harmonic transition-state theory on optB88-vdW//rev-vdW-DF2 gives the reaction Ru(hfac)2(CO)2* → Ru(hfac)(CO)2* + hfac* on Ru(0001) precovered with 5.0 H per nm² (1.59 nm² cell, hfac: hexafluoroacetylacetonate) (remark: the same calculation in rev-vdW-DF2 missed its lab check on clean surfaces' barriers; the search may have missed a lower arrangement of the layer; any barrier to entering the layer is left out; DFT didn't follow the whole path; may be too fast, as any rise to the separated fragments isn't counted) a log10 of the reactive sticking probability at 300 °C, assuming no blocking by the layer of 0.0.
harmonic transition-state theory on RPBE//rev-vdW-DF2 predicts that H2O* → OH* + H* on ethylbenzene-precovered Mo(321) (1.2 molecules/nm²) (1.67 nm² cell, PhEt: ethylbenzene) (remark: any barrier to entering the layer is left out) has a log10 of the reactive sticking probability at 300 °C, assuming no blocking by the layer of -4.4.
harmonic transition-state theory on r²SCAN+rVV10//rev-vdW-DF2 gives the reaction Rh(C2H4)2(acac)* → Rh(C2H4)2* + acac* on Rh(111) precovered with 11.4 Al per nm² (1.57 nm² cell, acac: acetylacetonate) (remark: the same calculation in rev-vdW-DF2 missed its lab check on clean surfaces' barriers; the layer has a lower arrangement that the search missed; the surface itself rearranges; the search may have missed a lower arrangement of the layer; the slab's lower magnetic state isn't used; may be too fast, as any rise to the separated fragments isn't counted) a log₁₀ of the surface reaction probability per collision from the gas phase at 300 °C of 0.0.